DFT results

monoclinic ordered Ge₀.₆₈₇₅Si₀.₃₁₂₅ (space group Cm), Sb_Ge defect (site 8 of 11), 1 in 33
functional: BEEF-vdW
remark: doubtful
calculated maximum gap around the Fermi energy: 0.393 eV

monoclinic Y₂CrMoCSi₂(010) surface (space group Cm), 3.7 Å film
functional: PBEsol
near-Fermi-level density of states (DOS, window half-width ≈ 0.2 eV): 0.763 states/eV per atom